Computed values

CuPN2 [I-42d], Ru substituting for Cu, 1 in 8 by PBEsol => net spin moment of the cell 1.031 μB, largest spin moment on one atom 0.528 μB
rhombohedral O9 Te4 [R-3, rhombohedral], Zr dopant on a Te site (6-fold site), 1 out of 8 by HLE17 => net spin moment of the cell 1.997 μB, largest spin moment on one atom 0.156 μB
tetragonal Cd3 Mg2 S4 Te1 [I-4m2, tetragonal], Cu dopant on a Mg site, 25% Cu-doped by r²SCAN => net spin moment of the cell 1 μB, largest spin moment on one atom 0.368 μB
BeH2O2 [P212121], Au substituting for Be, 1 in 8 by PBEsol+D3(BJ) => net spin moment of the cell 1 μB, largest spin moment on one atom 0.433 μB
andalusite (Al2SiO5), Cd dopant on an Al site (5-fold site), 1 out of 8 by r2SCAN+rVV10 => net spin moment of the cell 1 μB, largest spin moment on one atom 0.189 μB
rhombohedral Ge1 Mg1 O6 Sc2 [R3, rhombohedral], neutral Mg antisite on the Sc site (site 1 of 2), 40 atoms/cell by WC => net spin moment of the cell 1 μB, largest spin moment on one atom 0.117 μB
trigonal Pt1 Se6 Sn2 [P-31m, trigonal], P dopant on a Se site, 1 out of 18 by LDA (remark: doubtful: the moment doesn't fit the electron count, so bands are partly filled on this k-mesh) => net spin moment of the cell 0.859 μB, largest spin moment on one atom 0.153 μB
BaZrAs2O8 [P-3], Ge substituting for As, 1 in 6 by PBEsol+U => net spin moment of the cell 1 μB, largest spin moment on one atom 0.514 μB
AmCl3 [P63/m], neutral Cl vacancy, 24-atom cell by r²SCAN => net spin moment of the cell 37 μB, largest spin moment on one atom 6.206 μB
ZnC4H2O4 [C2/c], P substituting for C (next to 1 H), 4.17% P by LDA => net spin moment of the cell 1 μB, largest spin moment on one atom 0.433 μB
Sr2FeO3 [Immm], neutral Fe vacancy, 30-atom cell by r²SCAN => net spin moment of the cell 14 μB, largest spin moment on one atom 3.355 μB
beta′-MoO3 [P21/c, monoclinic], Lu dopant on a Mo site (site 1 of 2), 1 out of 8 by r²SCAN => net spin moment of the cell 3 μB, largest spin moment on one atom 0.821 μB
trigonal O6 Pb1 Ru1 Te1 [P312, trigonal], neutral Li interstitial defect, 27 atoms/cell by PBEsol => net spin moment of the cell 5 μB, largest spin moment on one atom 1.022 μB
Br1 Cl1 Zr1, Se dopant on a Cl site in a sheet, 25% Se-doped by PBEsol (remark: doubtful) => net spin moment of the cell 0.249 μB, largest spin moment on one atom 0.080 μB
tetragonal Ge1 O8 Zr3 [I-42m, tetragonal], Ag dopant on a Zr site (8-fold site), 1 out of 6 by r²SCAN => net spin moment of the cell 1 μB, largest spin moment on one atom 0.256 μB
wolframite InTaO4, Nb dopant on an In site, 1 out of 4 by PBEsol+SOC => net spin moment of the cell 1.985 μB, largest spin moment on one atom 1.244 μB, largest orbital moment on one atom, in size 0.118 μB
Co3Ag2 [P3m1], Ni substituting for Co (site 5 of 6), 16.7% Ni by HSE06 => net spin moment of the cell 11.03 μB, largest spin moment on one atom 2.235 μB
monoclinic Ga4 Mg1 O8 Zn1 [C2/m, monoclinic], Cd dopant on a Ga site (4-fold site), 1 out of 8 by PBEsol => net spin moment of the cell 1 μB, largest spin moment on one atom 0.208 μB
TaWMo3N5 [P3m1], Mn substituting for W, 1 in 4 by r²SCAN (remark: doubtful) => net spin moment of the cell 3.772 μB
BaAlSnH [P3m1], neutral Ba vacancy, 36-atom cell by r²SCAN (remark: doubtful: the moment doesn't fit the electron count, so bands are partly filled on this k-mesh) => net spin moment of the cell 1.5 μB, largest spin moment on one atom 0.135 μB
monoclinic Mg2 Ni3 O8 [C2/m, monoclinic], Co dopant on a Ni site (site 1 of 2), 1 out of 6 by r2SCAN+rVV10 => net spin moment of the cell 1 μB, largest spin moment on one atom 0.848 μB
Ca2NiN2 [I4/mmm], As substituting for N, 1 in 12 by r²SCAN => net spin moment of the cell 0.000 μB, largest spin moment on one atom 1.128 μB
trigonal Cd2 Cs1 P2 Rb1 [P-3m1, trigonal], C dopant on a P site, 1 out of 8 by r2SCAN+rVV10 (remark: doubtful: the moment doesn't fit the electron count, so bands are partly filled on this k-mesh) => net spin moment of the cell 0.545 μB, largest spin moment on one atom 0.142 μB
orthorhombic Cu1 Ga1 O4 Pd1 [Imma, orthorhombic], neutral vacancy on the Cu sublattice, 28 atoms/cell by LDA (remark: doubtful) => net spin moment of the cell 0.007 μB, largest spin moment on one atom 0.012 μB